Simulation summary

## reaction Ru(C2H5)Cp(CO)2* → Ru(cyclo[CCHCHCHCH])(C2H5)(CO)2* + H* on Ru(0001) precovered with 5.0 C2H5 per nm², lateral cell area: 1.59 nm²
optB88-vdW//rev-vdW-DF2 results
remark: the same calculation in rev-vdW-DF2 missed its lab check on clean surfaces' barriers; the layer rearranges into a higher form than its reference, and a lower one may exist; the search may have missed a lower arrangement of the layer; any barrier to entering the layer is left out
ETS − E(gas-phase reactant): -0.67 eV